Computed values

Q: What does vdW-DF-cx give for Au2CuSn3 in R-3c?
A: The D(E) averaged from about 0.4 eV below to about 0.4 eV above E_F is 0.350 states/eV per atom.